Relaxed structures from a DFT study of the ligand transfer O* + SiF4 → O-SiF3* + F*, which hands F to a top Si atom (originally bonded to 4 O) on amorphous SiO2 with 1.4 free OH per nm²

They can include metastable forms and reference structures, such as a clean host or a free molecule. Learned potentials proposed many of the starting structures, and made any amorphous part.

A slab (F4H8O58Si30), relaxed in r2SCAN+rVV10 with the first 34 atoms held:
100
Lattice="12.0481 0 0 -0.1842 12.0409 0 0 0 25" pbc="T T F"
H 6.495 8.504 6
H 1.397 2.37 6.221
H 5.891 4.253 6.189
H 11.44 11.547 6.235
O 0.269 11.591 6.618
O 0.771 2.226 6.933
O 8.161 3.645 7.092
H 10.633 4.226 7.212
Si 6.606 3.958 7.436
Si 6.571 8.685 7.449
Si 0.771 0.764 7.654
O 7.192 10.182 7.744
H 2.94 4.14 7.884
Si 9.444 3.98 8.027
O 5.941 2.668 8.148
O 7.549 7.546 8.092
O 5.076 8.57 8.086
O 2.237 0.405 8.21
O 6.488 5.182 8.481
O 9.145 0.083 8.704
O 11.695 0.874 8.784
O 9.067 5.368 8.81
O 3.884 10.753 8.875
O 9.703 2.679 8.951
Si 7.654 6.183 8.968
Si 7.948 10.878 9.001
Si 3.326 0.06 9.347
Si 10.2 1.178 9.301
Si 4.285 9.267 9.312
O 8.806 9.659 9.647
O 2.968 8.441 9.835
O 6.863 11.426 10.101
O 5.329 9.28 10.562
O 2.308 11.819 10.685
Si 2.976 4.294 9.355
O 3.061 5.886 9.528
Si 5.339 2.506 9.633
O 4.482 1.143 9.651
O 4.334 3.7 10.004
O 1.744 3.64 10.206
O 6.59 2.645 10.645
O 7.386 6.401 10.553
Si 2.859 7.043 10.607
O 10.465 1.083 10.871
O 1.403 6.811 11.284
Si 9.108 9.522 11.278
O 9.165 3.251 11.532
O 4.093 7.124 11.671
O 10.524 10.161 11.724
Si 7.072 11.621 11.682
Si 7.734 2.516 11.753
Si 1.367 3.324 11.765
O 9.013 7.988 11.773
O 8.115 0.938 11.853
Si 10.453 2.308 11.92
O 11.808 3.167 11.874
Si 7.74 7.004 12.013
Si 5.051 8.421 11.954
O 7.951 10.332 12.084
Si 2.028 0.295 12.16
O 2.091 1.935 12.23
O 6.448 7.855 12.531
O 0.313 11.91 12.483
O 5.794 11.919 12.644
O 1.785 4.632 12.676
Si 1.202 6.168 12.763
O 4.315 9.384 13.016
Si 11.334 10.764 13.002
O 8.063 5.879 13.139
O 7.215 2.969 13.187
O 10.199 1.62 13.338
O 2.82 11.634 13.252
O 11.739 6.117 13.352
O 0.217 9.557 13.561
O 1.938 7.298 13.704
Si 3.608 10.438 14.023
O 10.27 11.36 14.125
Si 9.337 0.538 14.237
Si 6.259 0.075 14.278
O 7.699 11.716 14.314
Si 1.192 8.584 14.418
Si 7.523 2.645 14.75
Si 8.286 5.675 14.752
F 9.049 8.903 14.791
O 2.468 9.556 14.868
O 4.846 11.176 14.862
O 6.246 1.573 14.982
Si 11.417 6.334 14.954
O 9.822 6.077 15.116
O 8.806 1.753 15.25
O 7.799 4.177 15.272
H 6.461 6.817 15.399
O 0.087 7.785 15.378
O 7.402 6.766 15.575
O 0.069 5.183 15.857
Si 8.539 9.279 16.22
H 0.869 5.414 16.33
F 6.983 9.427 16.256
F 9.14 10.672 16.626
F 9.055 8.262 17.283

A slab (F4H8O58Si30), relaxed in r2SCAN+rVV10 with the first 34 atoms held:
100
Lattice="12.0481 0 0 -0.1842 12.0409 0 0 0 25" pbc="T T F"
H 6.495 8.504 6
H 1.397 2.37 6.221
H 5.891 4.253 6.189
H 11.44 11.547 6.235
O 0.269 11.591 6.618
O 0.771 2.226 6.933
O 8.161 3.645 7.092
H 10.633 4.226 7.212
Si 6.606 3.958 7.436
Si 6.571 8.685 7.449
Si 0.771 0.764 7.654
O 7.192 10.182 7.744
H 2.94 4.14 7.884
Si 9.444 3.98 8.027
O 5.941 2.668 8.148
O 7.549 7.546 8.092
O 5.076 8.57 8.086
O 2.237 0.405 8.21
O 6.488 5.182 8.481
O 9.145 0.083 8.704
O 11.695 0.874 8.784
O 9.067 5.368 8.81
O 3.884 10.753 8.875
O 9.703 2.679 8.951
Si 7.654 6.183 8.968
Si 7.948 10.878 9.001
Si 3.326 0.06 9.347
Si 10.2 1.178 9.301
Si 4.285 9.267 9.312
O 8.806 9.659 9.647
O 2.968 8.441 9.835
O 6.863 11.426 10.101
O 5.329 9.28 10.562
O 2.308 11.819 10.685
Si 2.987 4.291 9.355
O 3.076 5.884 9.519
Si 5.344 2.501 9.633
O 4.483 1.141 9.651
O 4.345 3.697 10.008
O 1.756 3.633 10.204
O 6.61 2.618 10.628
O 7.393 6.402 10.553
Si 2.867 7.038 10.601
O 10.452 1.07 10.87
O 1.411 6.79 11.27
Si 9.111 9.523 11.274
O 9.172 3.235 11.561
O 4.1 7.118 11.663
O 10.529 10.163 11.714
Si 7.067 11.617 11.685
Si 7.731 2.516 11.762
Si 1.376 3.316 11.762
O 9.016 7.994 11.784
O 8.11 0.935 11.903
Si 10.463 2.288 11.928
O 11.816 3.151 11.869
Si 7.738 7.008 12.014
Si 5.05 8.418 11.955
O 7.96 10.338 12.086
Si 2.03 0.287 12.164
O 2.093 1.926 12.232
O 6.457 7.875 12.52
O 0.314 11.9 12.498
O 5.784 11.905 12.641
O 1.79 4.621 12.673
Si 1.21 6.159 12.755
O 4.306 9.38 13.01
Si 11.333 10.751 13.001
O 8.067 5.898 13.146
O 7.173 3.003 13.169
O 10.246 1.577 13.342
O 11.741 6.098 13.331
O 2.822 11.629 13.256
O 0.197 9.537 13.567
O 1.934 7.302 13.682
Si 3.6 10.423 14.026
O 10.235 11.319 14.128
Si 9.308 0.528 14.215
Si 6.246 0.069 14.276
O 7.68 11.704 14.333
Si 1.188 8.567 14.421
Si 7.486 2.667 14.728
Si 8.252 5.689 14.765
Si 11.414 6.307 14.933
O 2.456 9.55 14.865
O 4.846 11.158 14.866
O 6.225 1.576 14.96
O 9.812 6.077 15.103
O 8.785 1.779 15.191
O 7.781 4.184 15.271
O 0.081 7.748 15.365
O 7.287 6.678 15.604
H 7.513 7.611 15.606
O 0.139 5.216 15.849
F 9.5 9.075 15.759
H 11.775 4.358 15.963
F 11.7 10.352 16.39
Si 10.214 10.045 16.756
F 9.423 11.399 16.815
F 10.176 9.393 18.171

A slab (F4H8O58Si30), relaxed in r2SCAN+rVV10 with the first 34 atoms held:
100
Lattice="12.0481 0 0 -0.1842 12.0409 0 0 0 25" pbc="T T F"
H 6.495 8.504 6
H 1.397 2.37 6.221
H 5.891 4.253 6.189
H 11.44 11.547 6.235
O 0.269 11.591 6.618
O 0.771 2.226 6.933
O 8.161 3.645 7.092
H 10.633 4.226 7.212
Si 6.606 3.958 7.436
Si 6.571 8.685 7.449
Si 0.771 0.764 7.654
O 7.192 10.182 7.744
H 2.94 4.14 7.884
Si 9.444 3.98 8.027
O 5.941 2.668 8.148
O 7.549 7.546 8.092
O 5.076 8.57 8.086
O 2.237 0.405 8.21
O 6.488 5.182 8.481
O 9.145 0.083 8.704
O 11.695 0.874 8.784
O 9.067 5.368 8.81
O 3.884 10.753 8.875
O 9.703 2.679 8.951
Si 7.654 6.183 8.968
Si 7.948 10.878 9.001
Si 3.326 0.06 9.347
Si 10.2 1.178 9.301
Si 4.285 9.267 9.312
O 8.806 9.659 9.647
O 2.968 8.441 9.835
O 6.863 11.426 10.101
O 5.329 9.28 10.562
O 2.308 11.819 10.685
Si 2.987 4.293 9.352
O 3.079 5.886 9.513
Si 5.341 2.502 9.632
O 4.482 1.142 9.65
O 4.342 3.699 10.007
O 1.755 3.634 10.198
O 6.6 2.623 10.634
O 7.393 6.397 10.555
Si 2.865 7.037 10.596
O 10.461 1.084 10.872
O 1.406 6.789 11.257
Si 9.104 9.521 11.28
O 9.162 3.252 11.531
O 4.094 7.118 11.663
O 10.52 10.161 11.729
Si 7.066 11.619 11.684
Si 7.733 2.516 11.752
Si 1.376 3.321 11.756
O 9.011 7.989 11.779
O 8.118 0.935 11.88
Si 10.458 2.317 11.913
O 11.814 3.175 11.86
Si 7.737 7.004 12.019
Si 5.047 8.417 11.952
O 7.947 10.332 12.085
Si 2.022 0.287 12.161
O 2.084 1.928 12.229
O 6.445 7.858 12.524
O 0.306 11.904 12.491
O 5.777 11.92 12.631
O 1.802 4.625 12.665
Si 1.21 6.159 12.742
O 4.304 9.377 13.011
Si 11.319 10.765 13.013
O 7.194 2.987 13.172
O 8.06 5.89 13.155
O 10.218 1.641 13.339
O 11.743 6.086 13.319
O 2.81 11.625 13.255
O 0.186 9.563 13.602
O 1.926 7.311 13.667
Si 3.595 10.423 14.023
O 10.23 11.373 14.117
Si 9.302 0.564 14.197
Si 6.239 0.077 14.268
O 7.677 11.738 14.301
Si 1.179 8.567 14.42
Si 7.48 2.66 14.738
Si 8.278 5.678 14.768
Si 11.435 6.27 14.926
F 9.517 8.809 14.893
O 2.457 9.541 14.866
O 4.84 11.164 14.857
O 6.212 1.581 14.963
O 9.845 5.979 15.11
O 8.781 1.781 15.217
O 7.742 4.187 15.277
O 0.079 7.726 15.356
O 7.466 6.793 15.619
H 6.512 6.721 15.67
O 0.203 5.193 15.821
H 11.852 4.33 15.951
Si 9.739 9.301 16.361
F 11.064 10.118 16.513
F 8.554 10.239 16.762
F 9.787 8.086 17.338

A slab (F4H8O58Si30), relaxed in r2SCAN+rVV10 with the first 34 atoms held:
100
Lattice="12.0481 0 0 -0.1842 12.0409 0 0 0 25" pbc="T T F"
H 6.495 8.504 6
H 1.397 2.37 6.221
H 5.891 4.253 6.189
H 11.44 11.547 6.235
O 0.269 11.591 6.618
O 0.771 2.226 6.933
O 8.161 3.645 7.092
H 10.633 4.226 7.212
Si 6.606 3.958 7.436
Si 6.571 8.685 7.449
Si 0.771 0.764 7.654
O 7.192 10.182 7.744
H 2.94 4.14 7.884
Si 9.444 3.98 8.027
O 5.941 2.668 8.148
O 7.549 7.546 8.092
O 5.076 8.57 8.086
O 2.237 0.405 8.21
O 6.488 5.182 8.481
O 9.145 0.083 8.704
O 11.695 0.874 8.784
O 9.067 5.368 8.81
O 3.884 10.753 8.875
O 9.703 2.679 8.951
Si 7.654 6.183 8.968
Si 7.948 10.878 9.001
Si 3.326 0.06 9.347
Si 10.2 1.178 9.301
Si 4.285 9.267 9.312
O 8.806 9.659 9.647
O 2.968 8.441 9.835
O 6.863 11.426 10.101
O 5.329 9.28 10.562
O 2.308 11.819 10.685
Si 3.039 4.29 9.377
O 4.465 1.147 9.641
Si 5.368 2.465 9.626
O 3.021 5.877 9.611
O 4.428 3.712 10.019
O 1.827 3.591 10.208
O 6.709 2.342 10.529
O 7.329 6.413 10.533
Si 2.821 7.066 10.663
O 10.396 1.072 10.88
Si 9.123 9.455 11.263
O 1.38 6.909 11.4
O 9.116 3.206 11.61
O 11.782 3.235 11.703
O 4.067 7.134 11.708
O 10.573 10.034 11.668
Si 7.067 11.548 11.7
Si 7.697 2.462 11.771
Si 1.356 3.357 11.754
O 8.973 7.929 11.778
Si 10.482 2.326 11.906
Si 5.022 8.436 11.95
Si 7.653 6.994 12.007
O 7.989 10.299 12.076
Si 2.001 0.3 12.153
O 8.17 0.865 12.17
O 1.984 1.936 12.246
O 6.426 7.921 12.523
O 0.322 11.797 12.476
O 5.764 11.844 12.601
O 1.763 4.678 12.651
Si 1.085 6.184 12.838
O 4.25 9.436 12.926
O 6.868 3.017 12.994
Si 11.262 10.72 12.983
O 7.832 5.823 13.097
O 2.863 11.738 13.23
O 11.603 5.882 13.299
O 10.38 1.659 13.353
O 0.032 9.54 13.761
Si 9.133 0.596 13.917
O 1.616 7.307 13.912
O 10.045 11.365 13.882
Si 3.61 10.494 13.954
Si 6.197 -0.001 14.26
O 7.599 11.673 14.394
H 11.206 2.838 14.452
Si 7.131 2.663 14.57
Si 1.191 8.738 14.585
O 11.753 3.595 14.721
Si 11.146 5.077 14.657
Si 7.998 5.457 14.689
O 5.987 1.519 14.845
O 8.553 1.915 14.794
O 9.563 5.104 14.839
O 2.501 9.668 14.792
O 4.838 11.093 14.861
O 7.142 4.148 15.201
O 7.512 6.666 15.629
H 8.116 7.4 15.77
F 11.793 5.862 15.87
F 10.038 8.124 15.876
O 0.584 8.48 16.064
Si 11.233 8.572 16.814
F 10.921 10.05 17.229
F 11.211 7.689 18.098

A slab (F4H8O58Si30), relaxed in r2SCAN+rVV10 with the first 34 atoms held:
100
Lattice="12.0481 0 0 -0.1842 12.0409 0 0 0 25" pbc="T T F"
H 6.495 8.504 6
H 1.397 2.37 6.221
H 5.891 4.253 6.189
H 11.44 11.547 6.235
O 0.269 11.591 6.618
O 0.771 2.226 6.933
O 8.161 3.645 7.092
H 10.633 4.226 7.212
Si 6.606 3.958 7.436
Si 6.571 8.685 7.449
Si 0.771 0.764 7.654
O 7.192 10.182 7.744
H 2.94 4.14 7.884
Si 9.444 3.98 8.027
O 5.941 2.668 8.148
O 7.549 7.546 8.092
O 5.076 8.57 8.086
O 2.237 0.405 8.21
O 6.488 5.182 8.481
O 9.145 0.083 8.704
O 11.695 0.874 8.784
O 9.067 5.368 8.81
O 3.884 10.753 8.875
O 9.703 2.679 8.951
Si 7.654 6.183 8.968
Si 7.948 10.878 9.001
Si 3.326 0.06 9.347
Si 10.2 1.178 9.301
Si 4.285 9.267 9.312
O 8.806 9.659 9.647
O 2.968 8.441 9.835
O 6.863 11.426 10.101
O 5.329 9.28 10.562
O 2.308 11.819 10.685
Si 3.035 4.293 9.378
O 4.464 1.148 9.641
Si 5.365 2.468 9.626
O 3.014 5.879 9.614
O 4.425 3.714 10.017
O 1.825 3.595 10.212
O 6.7 2.353 10.541
O 7.327 6.414 10.531
Si 2.817 7.068 10.667
O 10.396 1.069 10.88
Si 9.128 9.454 11.262
O 1.378 6.909 11.409
O 9.116 3.205 11.608
O 11.78 3.233 11.705
O 4.064 7.135 11.71
O 10.578 10.03 11.669
Si 7.07 11.547 11.7
Si 7.698 2.461 11.776
Si 1.353 3.358 11.757
O 8.976 7.927 11.771
Si 10.481 2.323 11.905
Si 5.022 8.436 11.949
Si 7.654 7 12.002
O 7.995 10.3 12.075
Si 2.002 0.3 12.154
O 8.17 0.865 12.167
O 1.985 1.937 12.248
O 6.426 7.923 12.52
O 0.324 11.798 12.475
O 5.768 11.84 12.604
O 1.75 4.676 12.661
Si 1.076 6.185 12.847
O 4.251 9.438 12.922
O 6.888 3.015 13.014
Si 11.271 10.714 12.983
O 7.828 5.819 13.084
O 2.865 11.739 13.232
O 11.591 5.894 13.311
O 10.378 1.655 13.351
O 0.049 9.539 13.756
Si 9.145 0.584 13.925
O 1.618 7.302 13.922
O 10.057 11.359 13.886
Si 3.614 10.494 13.953
Si 6.021 12.03 14.262
O 7.607 11.665 14.391
H 11.143 2.86 14.452
Si 7.152 2.645 14.586
Si 1.2 8.737 14.592
O 11.687 3.612 14.739
Si 11.117 5.109 14.675
Si 7.966 5.466 14.671
O 8.571 1.897 14.817
O 2.514 9.664 14.797
O 6.002 1.508 14.856
O 9.535 5.175 14.884
O 4.843 11.089 14.862
O 7.166 4.129 15.226
O 7.396 6.742 15.47
F 10.07 8.12 15.77
F 11.799 5.87 15.884
O 0.596 8.495 16.073
H 7.221 6.673 16.409
Si 11.202 8.597 16.749
F 10.883 10.087 17.125
F 11.136 7.752 18.061

A slab (F4H8O58Si30), relaxed in r2SCAN+rVV10 with the first 34 atoms held:
100
Lattice="12.0481 0 0 -0.1842 12.0409 0 0 0 25" pbc="T T F"
H 6.495 8.504 6
H 1.397 2.37 6.221
H 5.891 4.253 6.189
H 11.44 11.547 6.235
O 0.269 11.591 6.618
O 0.771 2.226 6.933
O 8.161 3.645 7.092
H 10.633 4.226 7.212
Si 6.606 3.958 7.436
Si 6.571 8.685 7.449
Si 0.771 0.764 7.654
O 7.192 10.182 7.744
H 2.94 4.14 7.884
Si 9.444 3.98 8.027
O 5.941 2.668 8.148
O 7.549 7.546 8.092
O 5.076 8.57 8.086
O 2.237 0.405 8.21
O 6.488 5.182 8.481
O 9.145 0.083 8.704
O 11.695 0.874 8.784
O 9.067 5.368 8.81
O 3.884 10.753 8.875
O 9.703 2.679 8.951
Si 7.654 6.183 8.968
Si 7.948 10.878 9.001
Si 3.326 0.06 9.347
Si 10.2 1.178 9.301
Si 4.285 9.267 9.312
O 8.806 9.659 9.647
O 2.968 8.441 9.835
O 6.863 11.426 10.101
O 5.329 9.28 10.562
O 2.308 11.819 10.685
Si 3.038 4.293 9.378
O 4.465 1.147 9.64
Si 5.366 2.466 9.626
O 3.025 5.88 9.613
O 4.427 3.712 10.018
O 1.826 3.6 10.212
O 6.704 2.347 10.537
O 7.326 6.412 10.532
Si 2.82 7.068 10.666
O 10.395 1.068 10.879
Si 9.127 9.459 11.263
O 1.38 6.905 11.404
O 9.116 3.207 11.607
O 11.778 3.236 11.697
O 4.066 7.138 11.712
O 10.575 10.03 11.677
Si 7.067 11.551 11.7
Si 7.697 2.464 11.775
Si 1.35 3.361 11.756
O 8.972 7.932 11.775
Si 10.481 2.324 11.902
Si 7.654 6.996 12.002
Si 5.022 8.44 11.951
O 7.99 10.301 12.076
Si 2 0.3 12.154
O 8.17 0.867 12.17
O 1.976 1.937 12.244
O 6.428 7.922 12.527
O 0.328 11.786 12.485
O 5.765 11.851 12.602
O 1.746 4.677 12.663
Si 1.075 6.189 12.846
O 4.259 9.446 12.924
O 6.881 3.025 13.006
Si 11.268 10.71 12.997
O 7.841 5.832 13.097
O 2.873 11.75 13.227
O 10.38 1.652 13.345
O 11.588 5.898 13.3
O 0.029 9.53 13.777
Si 9.138 0.59 13.916
O 1.613 7.309 13.916
O 10.047 11.361 13.887
Si 3.612 10.502 13.952
Si 6.199 0.006 14.262
H 11.082 2.869 14.437
O 7.6 11.671 14.393
Si 7.151 2.664 14.579
Si 1.188 8.738 14.603
O 11.633 3.614 14.73
Si 11.121 5.128 14.677
Si 7.967 5.496 14.7
O 8.569 1.908 14.802
O 2.504 9.675 14.783
O 6.001 1.525 14.851
O 9.549 5.287 14.919
O 4.842 11.098 14.861
O 7.186 4.146 15.215
H 7.606 7.576 15.493
O 7.336 6.664 15.608
F 11.867 5.858 15.863
O 0.601 8.492 16.078
Si 0.781 7.994 17.582
F 1.82 6.83 17.692
F 11.453 7.537 18.164
F 1.301 9.18 18.466

A slab (F4H8O58Si30), relaxed in r2SCAN+rVV10 with the first 34 atoms held:
100
Lattice="12.0481 0 0 -0.1842 12.0409 0 0 0 25" pbc="T T F"
H 6.495 8.504 6
H 1.397 2.37 6.221
H 5.891 4.253 6.189
H 11.44 11.547 6.235
O 0.269 11.591 6.618
O 0.771 2.226 6.933
O 8.161 3.645 7.092
H 10.633 4.226 7.212
Si 6.606 3.958 7.436
Si 6.571 8.685 7.449
Si 0.771 0.764 7.654
O 7.192 10.182 7.744
H 2.94 4.14 7.884
Si 9.444 3.98 8.027
O 5.941 2.668 8.148
O 7.549 7.546 8.092
O 5.076 8.57 8.086
O 2.237 0.405 8.21
O 6.488 5.182 8.481
O 9.145 0.083 8.704
O 11.695 0.874 8.784
O 9.067 5.368 8.81
O 3.884 10.753 8.875
O 9.703 2.679 8.951
Si 7.654 6.183 8.968
Si 7.948 10.878 9.001
Si 3.326 0.06 9.347
Si 10.2 1.178 9.301
Si 4.285 9.267 9.312
O 8.806 9.659 9.647
O 2.968 8.441 9.835
O 6.863 11.426 10.101
O 5.329 9.28 10.562
O 2.308 11.819 10.685
Si 2.947 4.298 9.368
O 4.469 1.156 9.65
Si 5.327 2.518 9.629
O 2.944 5.885 9.6
O 4.326 3.722 9.992
O 1.728 3.615 10.215
O 7.354 6.414 10.541
O 6.58 2.637 10.636
Si 2.829 7.072 10.661
O 10.489 1.104 10.872
Si 9.114 9.49 11.289
O 1.409 6.949 11.442
O 9.142 3.25 11.537
Si 7.723 2.492 11.742
O 4.089 7.126 11.691
Si 7.091 11.605 11.675
O 8.134 0.921 11.826
Si 1.344 3.354 11.783
O 8.984 7.953 11.797
O 10.533 10.098 11.797
Si 10.444 2.327 11.928
O 11.779 3.224 11.884
Si 5.046 8.429 11.942
Si 7.679 6.993 12.017
O 7.966 10.32 12.082
Si 2.038 0.303 12.165
O 2.025 1.943 12.244
O 6.44 7.906 12.529
O 0.368 11.804 12.545
O 5.811 11.891 12.629
O 1.813 4.679 12.666
Si 1.165 6.198 12.863
O 4.289 9.43 12.929
O 7.849 5.833 13.128
Si 11.328 10.72 13.085
O 7.175 2.897 13.174
O 2.924 11.748 13.231
O 10.208 1.619 13.341
O 11.683 5.923 13.325
O 0.133 9.498 13.757
O 1.723 7.28 13.971
Si 3.688 10.51 13.954
Si 9.328 0.568 14.243
O 10.259 11.37 14.176
Si 6.287 0.018 14.259
O 7.72 11.715 14.304
O 9.674 4.715 14.524
Si 11.211 5.093 14.647
Si 1.293 8.731 14.608
Si 8.174 5.327 14.654
Si 7.358 2.576 14.756
O 2.587 9.684 14.815
O 0.012 3.745 14.904
O 4.93 11.096 14.857
O 6.144 1.483 14.974
O 8.726 1.789 15.221
H 0.866 3.798 15.336
O 7.292 4.099 15.31
O 8.02 6.524 15.714
H 8.576 7.307 15.664
F 11.406 6.057 15.894
F 10.095 8.531 15.941
O 0.674 8.485 16.087
Si 11.36 8.775 16.858
F 11.281 10.276 17.304
F 11.234 7.881 18.129

A slab (F4H8O58Si30), relaxed in r2SCAN+rVV10 with the first 34 atoms held:
100
Lattice="12.0481 0 0 -0.1842 12.0409 0 0 0 25" pbc="T T F"
H 6.495 8.504 6
H 1.397 2.37 6.221
H 5.891 4.253 6.189
H 11.44 11.547 6.235
O 0.269 11.591 6.618
O 0.771 2.226 6.933
O 8.161 3.645 7.092
H 10.633 4.226 7.212
Si 6.606 3.958 7.436
Si 6.571 8.685 7.449
Si 0.771 0.764 7.654
O 7.192 10.182 7.744
H 2.94 4.14 7.884
Si 9.444 3.98 8.027
O 5.941 2.668 8.148
O 7.549 7.546 8.092
O 5.076 8.57 8.086
O 2.237 0.405 8.21
O 6.488 5.182 8.481
O 9.145 0.083 8.704
O 11.695 0.874 8.784
O 9.067 5.368 8.81
O 3.884 10.753 8.875
O 9.703 2.679 8.951
Si 7.654 6.183 8.968
Si 7.948 10.878 9.001
Si 3.326 0.06 9.347
Si 10.2 1.178 9.301
Si 4.285 9.267 9.312
O 8.806 9.659 9.647
O 2.968 8.441 9.835
O 6.863 11.426 10.101
O 5.329 9.28 10.562
O 2.308 11.819 10.685
Si 2.95 4.301 9.362
Si 5.336 2.517 9.638
O 3.026 5.89 9.558
O 4.488 1.144 9.655
O 4.305 3.694 10
O 1.708 3.657 10.222
O 7.415 6.406 10.557
Si 2.857 7.056 10.637
O 6.58 2.711 10.658
O 10.506 1.083 10.857
Si 9.131 9.545 11.273
O 1.422 6.82 11.367
O 9.198 3.253 11.542
Si 7.743 2.543 11.748
O 4.104 7.138 11.682
O 10.553 10.187 11.7
Si 7.09 11.644 11.675
O 8.117 0.968 11.774
Si 1.387 3.329 11.789
O 9.037 8.015 11.785
Si 10.452 2.272 11.93
O 11.825 3.137 12.007
Si 7.768 7.017 12.018
Si 5.069 8.431 11.964
O 7.985 10.367 12.083
Si 2.051 0.306 12.164
O 2.131 1.948 12.224
O 6.478 7.877 12.521
O 0.327 11.959 12.505
O 1.802 4.626 12.716
O 5.833 11.949 12.661
Si 1.26 6.179 12.856
O 4.347 9.409 13.022
Si 11.373 10.768 12.987
O 7.27 2.968 13.205
O 8.127 5.918 13.155
O 2.863 11.664 13.246
O 10.182 1.498 13.294
O 0.327 9.576 13.443
O 11.826 6.079 13.518
O 1.989 7.323 13.776
H 11.609 3.511 13.954
Si 3.651 10.472 14.027
O 10.293 11.263 14.149
Si 6.306 0.097 14.295
Si 9.382 0.469 14.281
O 7.732 11.697 14.331
Si 1.243 8.649 14.413
Si 7.61 2.65 14.766
O 11.173 3.594 14.809
Si 8.297 5.712 14.782
O 2.505 9.618 14.878
O 4.892 11.196 14.872
O 6.32 1.587 15.004
Si 11.398 6.503 15.047
O 9.799 6.286 15.158
O 8.874 1.722 15.268
O 7.939 4.174 15.274
O 0.06 7.967 15.351
O 7.212 6.595 15.591
H 7.282 7.551 15.559
F 11.536 1.219 15.915
Si 11.694 2.785 16.088
F 0.036 5.618 16.163
F 1.177 2.996 16.357
F 10.858 3.217 17.332
